Simulation summary

the removal of CH from gaseous C2HF to leave CF (parent molecule: fluoroacetylene) was studied in CCSD(T)//ωB97X-D3(BJ) (remark: not checked against measurements), where its bond dissociation energy D_0 equals 7.43 eV.
Within B2GP-PLYP-D3(BJ)//ωB97X-D3(BJ), cleavage of the P(NH2)–H bond in gas-phase PH(NH2) (remark: not checked against measurements; a structure keeps a stray imaginary mode; a ground state's spin is unsure) is found to have a bond dissociation energy D_0 of 3.15 eV.
Within B2GP-PLYP-D3(BJ)//ωB97X-D3(BJ), cleavage of the RhF–Cl bond in gas-phase RhFCl (remark: not checked against measurements) is found to have a bond dissociation energy D_0 of 3.47 eV.
Within r²SCAN-D4//ωB97X-D3(BJ), the gas-phase dissociation Si(OH)(OMe)2 → Si(OMe)2 + OH (remark: not checked against measurements) is found to have a bond dissociation energy D_0 of 3.55 eV.
Within B2GP-PLYP-D3(BJ)//ωB97X-D3(BJ), the gas-phase dissociation SnH3(OSiMe3) → SnH3 + OSiMe3 (remark: not checked against measurements) is found to have a bond dissociation energy D_0 of 4.17 eV.
the gas-phase dissociation SiCl3(NEtMe) → SiCl3 + NEtMe was studied in r²SCAN-D4//ωB97X-D3(BJ) (remark: not checked against measurements), where its bond dissociation energy D_0 equals 3.76 eV.
the gas-phase dissociation AlH(nPr) → AlH + nPr was studied in CCSD(T)//ωB97X-D3(BJ) (remark: not checked against measurements), where its bond dissociation energy D_0 equals 1.72 eV.
Within B2GP-PLYP-D3(BJ)//ωB97X-D3(BJ), cleavage of the SiI3–Br bond in gas-phase SiBrI3 (remark: not checked against measurements) is found to have a bond dissociation energy D_0 of 3.52 eV.
Within CCSD(T)//ωB97X-D3(BJ), the gas-phase dissociation AcOMe → CH3OCO + CH3 (parent molecule: methyl acetate) (remark: not checked against measurements) is found to have a bond dissociation energy D_0 of 4.01 eV.
Within ωB97M-V//ωB97X-D3(BJ), cleavage of the SeO2Br–Br bond in gas-phase SeO2Br2 (remark: not checked against measurements) is found to have a bond dissociation energy D_0 of 1.37 eV.
Within r²SCAN-D4//ωB97X-D3(BJ), the gas-phase dissociation Si(O)HBr → Si(O)H + Br (remark: not checked against measurements) is found to have a bond dissociation energy D_0 of 3.72 eV.
the gas-phase dissociation Hf(NMe2)3(NEtMe) → Hf(NMe2)2(NEtMe) + NMe2 was studied in r²SCAN-D4//ωB97X-D3(BJ) (remark: not checked against measurements), where its bond dissociation energy D_0 equals 3.87 eV.
Within ωB97M-V//ωB97X-D3(BJ), the gas-phase dissociation Mo(CO)5 → Mo(CO)4 + CO (remark: not checked against measurements) is found to have a bond dissociation energy D_0 of 1.50 eV.
the gas-phase dissociation RhCp(CO)(PMe3) → RhCp(CO) + PMe3 was studied in B2GP-PLYP-D3(BJ)//ωB97X-D3(BJ) (remark: not checked against measurements; a ground state's spin is unsure), where its bond dissociation energy D_0 equals 2.90 eV.
cleavage of the SbH(NCO)–H bond in gas-phase SbH2(NCO) was studied in r²SCAN-D4//ωB97X-D3(BJ) (remark: not checked against measurements), where its bond dissociation energy D_0 equals 2.62 eV.
Within CCSD(T)//ωB97X-D3(BJ), the gas-phase dissociation SeH(NEtMe) → SeH + NEtMe (remark: not checked against measurements) is found to have a bond dissociation energy D_0 of 2.04 eV.
Within r²SCAN-D4//ωB97X-D3(BJ), the gas-phase dissociation Pt(CO)2(CNMe) → Pt(CO)(CNMe) + CO (CNMe: methyl isocyanide) (remark: not checked against measurements) is found to have a bond dissociation energy D_0 of 1.12 eV.
Within r²SCAN-D4//ωB97X-D3(BJ), cleavage of the MoBr4–O bond in gas-phase MoOBr4 (remark: not checked against measurements) is found to have a bond dissociation energy D_0 of 4.87 eV.
Within PBE0-D3(BJ)//ωB97X-D3(BJ), the gas-phase dissociation Ga(allyl)2 → Ga(allyl) + allyl (remark: not checked against measurements) is found to have a bond dissociation energy D_0 of 0.60 eV.
the gas-phase dissociation ZrCpCl2 → ZrCpCl + Cl was studied in ωB97M-V//ωB97X-D3(BJ) (remark: not checked against measurements), where its bond dissociation energy D_0 equals 5.18 eV.
Within CCSD(T)//ωB97X-D3(BJ), the gas-phase dissociation SbCl2(NCO) → SbCl(NCO) + Cl (remark: not checked against measurements) is found to have a bond dissociation energy D_0 of 3.39 eV.
the removal of NH2 from gaseous Ge(NH2)2 to leave Ge(NH2) was studied in ωB97M-V//ωB97X-D3(BJ) (remark: not checked against measurements), where its bond dissociation energy D_0 equals 3.60 eV.
the gas-phase dissociation AlH(OMe) → Al(OMe) + H was studied in B2GP-PLYP-D3(BJ)//ωB97X-D3(BJ) (remark: not checked against measurements), where its bond dissociation energy D_0 equals 1.41 eV.
Within r²SCAN-D4//ωB97X-D3(BJ), cleavage of the TaF2–O bond in gas-phase TaOF2 (remark: not checked against measurements; a ground state's spin is unsure) is found to have a bond dissociation energy D_0 of 8.13 eV.